Calculated properties

regular Si–O bond near the interface between amorphous SiO₂ and amorphous Hf₀.₅Zr₀.₅O₂ on top of it (1.5 Å into the amorphous SiO2 from interface 1, total charge 0, reaction: Si-O + H2 → Si-H + H-O) was studied in r²SCAN + transition-state theory with a kT/h prefactor (remark: one path at one site in one model; not checked against measurements), where its log10 of the ZPE-corrected forward rate constant in s⁻¹ at 125 °C equals 3.6, its log10 of the ZPE-corrected forward rate constant in s⁻¹ at 400 °C equals 7.6, its log10(k_rev/s⁻¹) with zero-point energy correction at 125 °C equals 3.9 and its log10(k_rev/s⁻¹) with zero-point energy correction at 400 °C equals 7.8. Within r²SCAN-D4//ωB97X-D3(BJ), the gas-phase silylation reaction MoOCl₃ + SiH₂Cl₂ → MoO(SiHCl₂)Cl₂ + HCl (remark: not checked against measurements) is found to have an enthalpy barrier at 298 K with respect to the free reactants on the doublet potential energy surface of 98.9 kJ mol⁻¹. Within B2GP-PLYP-D3(BJ)//ωB97X-D3(BJ), the gas-phase dissociative ionization e⁻ + Pt(CO)3(CNMe) → Pt(CO)2(CNMe)⁺ + CO + 2 e⁻ (CNMe: methyl isocyanide) (remark: not checked against measurements) is found to have a thermochemical threshold at 0 K of 8.30 eV. Within RPBE ΔSCF on r²SCAN+rVV10 geometries, a C atom (bonded to 3 C and O) of intact adsorbed tBuOH on bare CoSi2(111), ending in a Si-Co-Si trilayer (coverage 0.91 per nm²) (remark: its lab check passed, but had no case like this) is found to have a C 1s binding energy (referenced to the Fermi level, calibrated to one measured line) of 286.90 eV. C on N's site with added H near the interface of Al2O3 on GaN(0001) (Al₂O₃/GaN interface 2, nitrogen-polar (0001̄) orientation of the GaN, 6.1 Å into the GaN) was studied in HSE06 (remark: one site in one model; not checked against measurements), where its H binding energy (positive if bound) relative to interstitial H 5.1 Å into GaN, Fermi level at the GaN VBM equals 0.18 eV, its binding energy of H (positive for bound) referenced to the H interstitial 5.1 Å deep in GaN, EF at midgap of GaN equals 1.10 eV and its binding energy (positive if bound) relative to interstitial H 5.1 Å into the GaN, Fermi level at the CBM of GaN equals 0.42 eV. A C atom (bonded to H and 2 C; one of 5 alike) of intact adsorbed aniline on bare β-Ga₂O₃ (010) surface (at a coverage of 0.73/nm²) was studied in r²SCAN on r²SCAN+rVV10 geometries (remark: the surface is metastable, as it has a lower form), where its net Bader charge of the carbon atom in the ground state equals 0.01 e, its Bader charge of C with the core hole (hole charge included) equals -1.22 e, its screening electrons gained by the adsorbate with the core hole (Bader count, which overstates charge transfer) equals 0.19 and its max–min spread in initial-state C 1s chemical shifts among like atoms equals 0.29 eV. Within PBEsol on HSE06 geometries, O on P's site next to interstitial H in zinc-blende GaP [F-43m] (charge +1, spin 1/2, about Cs symmetry, nucleus: Ga with 1 H at 2.19 Å and 3 P at 2.33 to 2.34 Å, with the most spin) (remark: this charge is never the stable one; the isotropic part lacks core polarization) is found to have a ⁶⁹Ga isotropic hyperfine coupling of 546 MHz and a ⁶⁹Ga anisotropic hyperfine parameter b (A∥ = a + 2b) of 84.8 MHz. the second transition state in the aqueous cleavage of the Si-O bond of SiF3-OGa(OH)2(H2O) (a cluster model of a silicate of Ga) by water (helped by H3PO4) (3 further explicit waters, etchant at 1 mol/L, associative path; at this point: 2 H transfers) was studied in B3LYP-D4/C-PCM, where its length of the Si–O bond to the leaving group equals 1.671 Å and its magnitude of the imaginary vibrational frequency equals 623 cm⁻¹. Within DD-r²SCAN, aluminum replacing yttrium complexed with an oxygen vacancy defect in cubic yttrium oxide [Ia3̄] (charge-state-specific ground-state geometry) (remark: not checked against measurements) is found to have an Ω_rel at q = 0 of -8.3 Å^3, a (dE_f/dε_∥)_min over orientations, (001) biaxial strain, tension positive, q = 0 of 42 meV/%, a largest (most positive or least negative) strain derivative of the formation energy among defect orientations, (001) biaxial tension, q = 0 of 103 meV/%, a lowest slope of formation energy vs. tensile strain among defect orientations, uniaxial stress along [110], charge 0 of 11 meV/% and a strain derivative of the defect formation energy for uniaxial stress along [110] (tensile strain positive), charge state 0, maximum over defect orientations of 61 meV/%. the elementary step *Al(CH₂CHCH₂)(N(CH₃)₂) → *Al(CH₂CHCH₂) + *N(CH₃)₂ on the Al termination of Ni₂Al₃(101̄1) was studied in rev-vdW-DF2 (remark: this method puts whole depositions too far uphill), where its reaction energy at infinite separation of the adsorbed species equals 0.23 eV. Within r²SCAN + T-matrix and Boltzmann transport, W on In's site in ZnInGaO4 [R3m] (ordered model, charge +2, 1 unpaired electron, no free-carrier scattering, averaged over directions) (remark: this method missed its lab check on dopants that give free carriers; the defect's scattering is probably a little low; leaves out scattering by the defect's spin or reorientation; the change in the bonds probably reaches beyond the atoms calculated; the real, disordered material conducts heat much less well) is found to have a κ_lat(300 K) at a defect concentration of 1×10¹⁷ cm⁻³ of 24.0 W m-1 K-1, a kL (300 K, defect conc. 1e18 cm⁻³) of 23.8 W m-1 K-1, a lattice thermal conductivity at 300 K for a defect concentration of 1 × 10¹⁹ cm⁻³ of 22.8 W m-1 K-1, a κ_latt(300 K) at a defect concentration of 1×10²⁰ cm⁻³ of 17.9 W m-1 K-1 and a lattice thermal conductivity at 300 K for a defect concentration of 1 × 10²¹ cm⁻³ of 9.65 W m-1 K-1. The reaction O-SiH2(NEt2)* + OH → O-SiH(NEt2)(OH)* + H (ligand's substitution by a radical; following O-H* + SiH2(NEt2)2 → O-SiH2(NEt2)* + HNEt2; the grafted Si is bonded to one O of the surface) on α-cristobalite SiO₂(101) with 4.9 Q3 silanols (single Si-OH) per nm² (in-plane supercell area 1.63 nm²) was studied in rev-vdW-DF2//r²SCAN+rVV10 (remark: not checked against measurements; an electron probably moves on adsorption; the surface has already gained unpaired spins), where its E_ads before reaction (negative = bound) equals -2.26 eV.